Computed values

* FrRuCl2F4 in P-1: DFT (PBEsol) (remark: not the ground state; doubtful: the cell and its end members may not have kept one structure) energy of mixing from FrRuF6 and FrRuCl6 in the R-3 structure 8.455 meV/atom
* RuFrCl$_{4}$F$_{2}$ in #2: r2SCAN meta-GGA (remark: not the ground state; doubtful: the cell and its end members may not have kept one structure) energy of mixing from FrRuF6 and FrRuCl6 in the R-3 structure 15.96 meV/atom